Computed values

Task: estimate the r²SCAN+rVV10 result for NiNb2Se4S2 (C2/m).
Answer: single-layer thickness (outermost atoms, center to center) 3.41 angstrom, d_interlayer (bulk) 6.07 angstrom and minimum interlayer atom–atom distance 3.53 angstrom

Task: estimate the r²SCAN+rVV10 result for VIrSe4 (Cm).
Answer: single-layer thickness (outermost atoms, center to center) 3.38 angstrom, relaxation strain of the exfoliated layer -0.5 %, d_interlayer (bulk) 6.09 angstrom and minimum interlayer atom–atom distance 3.61 angstrom

Task: estimate the r²SCAN+rVV10 result for BiSb (R3m).
Answer: single-layer thickness (outermost atoms, center to center) 1.67 angstrom, relaxation strain of the exfoliated layer -5.9 %, d_interlayer (bulk) 3.89 angstrom and minimum interlayer atom–atom distance 3.47 angstrom

Q: What does r²SCAN+rVV10 give for C8H10FeO4 (P-1)?
A: The single-layer thickness (outermost atoms, center to center) is 12.22 angstrom, the d_interlayer (bulk) is 12.54 angstrom and the minimum interlayer atom–atom distance is 2.26 angstrom.

Q: What does r²SCAN+rVV10 give for NiBa2Ge (R3m)?
A: The single-layer thickness (outermost atoms, center to center) is 4.04 angstrom, the relaxation strain of the exfoliated layer is 1.8 %, the d_interlayer (bulk) is 8.83 angstrom and the minimum interlayer atom–atom distance is 5.20 angstrom.

Q: What does r²SCAN+rVV10 give for ThCaBr6 (Pmma)?
A: The single-layer thickness (outermost atoms, center to center) is 10.03 angstrom, the d_interlayer (bulk) is 12.13 angstrom and the minimum interlayer atom–atom distance is 3.83 angstrom.

Task: estimate the r²SCAN+rVV10 result for Na2N2H18B12 (P-3m1).
Answer: single-layer thickness (outermost atoms, center to center) 8.19 angstrom, relaxation strain of the exfoliated layer 1.4 %, d_interlayer (bulk) 7.07 angstrom and minimum interlayer atom–atom distance 2.30 angstrom

Task: estimate the r²SCAN+rVV10 result for IrSF (R3m).
Answer: single-layer thickness (outermost atoms, center to center) 2.32 angstrom, relaxation strain of the exfoliated layer 0.0 %, d_interlayer (bulk) 4.89 angstrom and minimum interlayer atom–atom distance 3.20 angstrom

Task: estimate the r²SCAN+rVV10 result for BS (R3m).
Answer: single-layer thickness (outermost atoms, center to center) 3.42 angstrom, relaxation strain of the exfoliated layer 0.0 %, d_interlayer (bulk) 6.90 angstrom and minimum interlayer atom–atom distance 3.90 angstrom

Task: estimate the r²SCAN+rVV10 result for VNb5Fe2Se20 (Pm).
Answer: single-layer thickness (outermost atoms, center to center) 7.72 angstrom, relaxation strain of the exfoliated layer -0.5 %, d_interlayer (bulk) 8.31 angstrom and minimum interlayer atom–atom distance 3.13 angstrom

Task: estimate the r²SCAN+rVV10 result for ZnIrCa2 (R3m).
Answer: single-layer thickness (outermost atoms, center to center) 3.50 angstrom, relaxation strain of the exfoliated layer 0.5 %, d_interlayer (bulk) 7.02 angstrom and minimum interlayer atom–atom distance 4.21 angstrom

Q: What does r²SCAN+rVV10 give for Ti3TaTe8 (R-3m)?
A: The single-layer thickness (outermost atoms, center to center) is 3.48 angstrom, the relaxation strain of the exfoliated layer is 0.0 %, the d_interlayer (bulk) is 6.93 angstrom and the minimum interlayer atom–atom distance is 4.07 angstrom.

Q: What does r²SCAN+rVV10 give for AsSe2 (C2/m)?
A: The single-layer thickness (outermost atoms, center to center) is 3.08 angstrom, the relaxation strain of the exfoliated layer is 0.0 %, the d_interlayer (bulk) is 5.32 angstrom and the minimum interlayer atom–atom distance is 3.53 angstrom.

Q: What does r²SCAN+rVV10 give for FeMnCuTe3 (P21/m)?
A: The single-layer thickness (outermost atoms, center to center) is 3.84 angstrom, the d_interlayer (bulk) is 6.86 angstrom and the minimum interlayer atom–atom distance is 3.88 angstrom.

Task: estimate the r²SCAN+rVV10 result for TiSe2 (P-3m1).
Answer: single-layer thickness (outermost atoms, center to center) 3.04 angstrom, relaxation strain of the exfoliated layer 0.0 %, d_interlayer (bulk) 6.08 angstrom and minimum interlayer atom–atom distance 3.66 angstrom

Task: estimate the r²SCAN+rVV10 result for CuPdSr2 (R3m).
Answer: single-layer thickness (outermost atoms, center to center) 3.80 angstrom, relaxation strain of the exfoliated layer 0.8 %, d_interlayer (bulk) 7.73 angstrom and minimum interlayer atom–atom distance 4.56 angstrom

Q: What does r²SCAN+rVV10 give for Tc2MnO8 (C2/m)?
A: The single-layer thickness (outermost atoms, center to center) is 6.64 angstrom, the d_interlayer (bulk) is 5.44 angstrom and the minimum interlayer atom–atom distance is 2.88 angstrom.

Task: estimate the r²SCAN+rVV10 result for MoTe2 (P63/mmc).
Answer: single-layer thickness (outermost atoms, center to center) 3.59 angstrom, relaxation strain of the exfoliated layer 0.0 %, d_interlayer (bulk) 7.09 angstrom and minimum interlayer atom–atom distance 4.05 angstrom

Task: estimate the r²SCAN+rVV10 result for MgAlC (R-3m).
Answer: single-layer thickness (outermost atoms, center to center) 5.87 angstrom, relaxation strain of the exfoliated layer -0.2 %, d_interlayer (bulk) 8.40 angstrom and minimum interlayer atom–atom distance 3.21 angstrom

Q: What does r²SCAN+rVV10 give for Re2TeSeS2 (P-1)?
A: The single-layer thickness (outermost atoms, center to center) is 3.51 angstrom, the relaxation strain of the exfoliated layer is -0.1 %, the d_interlayer (bulk) is 6.39 angstrom and the minimum interlayer atom–atom distance is 3.65 angstrom.

Task: estimate the r²SCAN+rVV10 result for CoMnY2 (R3m).
Answer: single-layer thickness (outermost atoms, center to center) 3.70 angstrom, relaxation strain of the exfoliated layer 0.8 %, d_interlayer (bulk) 7.08 angstrom and minimum interlayer atom–atom distance 3.91 angstrom

Q: What does r²SCAN+rVV10 give for C22H24Er2O16 (P-1)?
A: The single-layer thickness (outermost atoms, center to center) is 12.48 angstrom, the d_interlayer (bulk) is 9.24 angstrom and the minimum interlayer atom–atom distance is 1.64 angstrom.

Task: estimate the r²SCAN+rVV10 result for InP2S6 (R3).
Answer: single-layer thickness (outermost atoms, center to center) 3.36 angstrom, relaxation strain of the exfoliated layer 0.0 %, d_interlayer (bulk) 6.50 angstrom and minimum interlayer atom–atom distance 3.72 angstrom

Q: What does r²SCAN+rVV10 give for SnTlAsF6 (P3)?
A: The single-layer thickness (outermost atoms, center to center) is 4.86 angstrom, the relaxation strain of the exfoliated layer is -5.0 %, the d_interlayer (bulk) is 4.27 angstrom and the minimum interlayer atom–atom distance is 2.53 angstrom.